Computed values

Calculations on cubic Ba4Te3S (space group #221) with DFT-r2SCAN yield an average volume per atom of 41.6 Å^3/atom.

With DFT-PBEsol, we obtain for tetragonal AuPt2Mg3 (space group #123) an average volume per atom of 16.0 Å^3/atom.

With PET-OMAD-S (machine-learned potential), we obtain for trigonal Hf2C (space group #162) (remark: without LO-TO splitting) a maximum zone-center phonon frequency (no LO-TO splitting) of 606 1/cm.

Calculations on tetragonal In2AuSrGe (space group #107) (uniaxial strain ε = -0.5% along [110]) with r²SCAN+SOC yield a theoretical band-gap energy of 0.00 eV.